## hexagonal Ta₅Si₃N (P6₃/mcm, #193), Os at infinite dilution
r2SCAN results
solution energy of Os: 0.31 eV
heat of solution of osmium at its solubility limit: 0.88 eV
volume change per Os solute atom: -3.9 Å^3

## Ta3W (Immm), dilute Os solute
r2SCAN results
solution energy of Os: -1.50 eV
heat of solution of osmium at its solubility limit: -0.01 eV
volume change per Os solute atom: -2.9 Å^3